First-principles data

Task: estimate the DFT-PBE result for Ta2Nb4C3N3 [Pm] (1 + 1 superlattice).
Answer: mean distance from N to its 6 nearest neighbours 2.258 Å and mean distance from C to its 6 nearest neighbours 2.248 Å

Q: What does DFT-PBE give for HfTiCN [Pm] (2 + 2 superlattice)?
A: The mean distance from N to its 6 nearest neighbours is 2.240 Å and the mean distance from C to its 6 nearest neighbours is 2.225 Å.